layered hexagonal (held flat) AlN with Mg on 25% of the cation sites and Hf on 25% of the cation sites, with the dopants filling adjacent basal planes in turn, stress-free, Al24Mg12Hf12N48 cell by r²SCAN+rVV10 → effective coordination number of Mg 4.5, mean bond distance of Mg to its bonded neighbours 2.090 Å, effective coordination number of Hf 4.7, mean bond distance of Hf to its bonded neighbours 2.073 Å, effective coordination number of Al 4.6, mean bond distance of Al to its bonded neighbours 2.000 Å